DFT results

compound	space group	case	functional	remark	spring constant for stretching between sodium and the closest oxygen atom [eV/Å²]	k_stretch(Na–O) for the 2nd closest O atom to Na [eV/Å²]	Na–O stretching force constant for the 3rd nearest O atom [eV/Å²]	spring constant along the line from sodium to the 4th closest oxygen atom [eV/Å²]	spring constant along the line from sodium to the 5th closest oxygen atom [eV/Å²]	spring constant along the line from sodium to the 6th closest oxygen atom [eV/Å²]
beta-Ga2O3	C2/m	Na on Ga's site, octahedral Ga site, neutral	HSE	rough, as an atom is too loosely held to be harmonic	6.9	4.8	4.0	2.2	1.9	1.5